Calculated properties

[scalar-relativistic CCSD(T)] an isolated pair of neutral Na and Al atoms, lowest electronic state found, head-on collision, by centre-of-mass energy (remark: not checked against measurements): r_min at 1000 eV = 0.3447 Å, r_min at 3000 eV = 0.2109 Å
[scalar-relativistic Hartree-Fock] free pair of neutral germanium and thallium atoms, lowest-lying state found, central collision (b = 0), energy in the centre-of-mass frame (remark: not checked against measurements; lacks spin-orbit coupling, which matters here): r_min at 1 eV = 2.116 Å, r_min at 3 eV = 1.970 Å, r_min at 10 eV = 1.722 Å, r_min at 30 eV = 1.452 Å, r_min at 100 eV = 1.173 Å
[scalar-relativistic MP2] an isolated pair of neutral Na and Co atoms, lowest electronic state found, head-on collision, by centre-of-mass energy (remark: not checked against measurements): r_min at 1000 eV = 0.4174 Å
[scalar-relativistic PBE0] free pair of neutral iron and bromine atoms, lowest-lying state found, central collision (b = 0), energy in the centre-of-mass frame (remark: not checked against measurements): r_min at 1 eV = 1.700 Å, r_min at 3 eV = 1.627 Å, r_min at 10 eV = 1.471 Å, r_min at 30 eV = 1.267 Å, r_min at 100 eV = 1.013 Å, r_min at 300 eV = 0.794 Å
[scalar-relativistic Hartree-Fock] free pair of neutral bromine and strontium atoms, lowest-lying state found, central collision (b = 0), energy in the centre-of-mass frame (remark: not checked against measurements): r_min at 1 eV = 2.087 Å, r_min at 3 eV = 1.994 Å, r_min at 10 eV = 1.792 Å, r_min at 30 eV = 1.518 Å, r_min at 100 eV = 1.167 Å, r_min at 300 eV = 0.878 Å
[scalar-relativistic Hartree-Fock] an isolated pair of neutral F and Cd atoms, lowest electronic state found, head-on collision, by centre-of-mass energy (remark: not checked against measurements): r_min at 1000 eV = 0.477 Å, r_min at 3000 eV = 0.3105 Å
[scalar-relativistic PBE0] free pair of neutral nitrogen and copper atoms, lowest-lying state found, central collision (b = 0), energy in the centre-of-mass frame (remark: not checked against measurements): r_min at 1000 eV = 0.3699 Å, r_min at 3000 eV = 0.2288 Å
[scalar-relativistic LDA] free pair of neutral rubidium and cesium atoms, lowest-lying state found, central collision (b = 0), energy in the centre-of-mass frame (remark: not checked against measurements): r_min at 1 eV = 2.688 Å, r_min at 3 eV = 2.375 Å, r_min at 10 eV = 2.005 Å, r_min at 30 eV = 1.659 Å, r_min at 100 eV = 1.282 Å, r_min at 300 eV = 0.968 Å
[scalar-relativistic MP2] an isolated pair of neutral Mg and Tl atoms, lowest electronic state found, head-on collision, by centre-of-mass energy (remark: not checked against measurements): r_min at 1000 eV = 0.564 Å
[scalar-relativistic LDA] an isolated pair of neutral S and Cs atoms, lowest electronic state found, head-on collision, by centre-of-mass energy (remark: not checked against measurements): r_min at 1000 eV = 0.583 Å, r_min at 3000 eV = 0.3928 Å
[scalar-relativistic Hartree-Fock] free pair of neutral fluorine and iridium atoms, lowest-lying state found, central collision (b = 0), energy in the centre-of-mass frame (remark: not checked against measurements; lacks spin-orbit coupling, which matters here): r_min at 1 eV = 1.533 Å, r_min at 3 eV = 1.464 Å, r_min at 10 eV = 1.317 Å, r_min at 30 eV = 1.142 Å, r_min at 100 eV = 0.912 Å, r_min at 300 eV = 0.704 Å
[scalar-relativistic ωB97M-V] free pair of neutral hydrogen and nitrogen atoms, lowest-lying state found, central collision (b = 0), energy in the centre-of-mass frame (remark: not checked against measurements): r_min at 1000 eV = 0.0700 Å
[scalar-relativistic LDA] free pair of neutral silver and gold atoms, lowest-lying state found, central collision (b = 0), energy in the centre-of-mass frame (remark: not checked against measurements): r_min at 1000 eV = 0.747 Å, r_min at 3000 eV = 0.551 Å
[scalar-relativistic PBE0] an isolated pair of neutral Na and Xe atoms, lowest electronic state found, head-on collision, by centre-of-mass energy (remark: not checked against measurements; the basis may hold a barely bound electron too tightly): r_min at 3000 eV = 0.3498 Å
[scalar-relativistic LDA] free pair of neutral rhodium and barium atoms, lowest-lying state found, central collision (b = 0), energy in the centre-of-mass frame (remark: not checked against measurements): r_min at 1 eV = 1.732 Å, r_min at 3 eV = 1.689 Å, r_min at 10 eV = 1.583 Å, r_min at 30 eV = 1.421 Å, r_min at 100 eV = 1.194 Å, r_min at 300 eV = 0.971 Å
[scalar-relativistic Hartree-Fock] free pair of neutral helium and calcium atoms, lowest-lying state found, central collision (b = 0), energy in the centre-of-mass frame (remark: not checked against measurements): r_min at 1000 eV = 0.2025 Å, r_min at 3000 eV = 0.1027 Å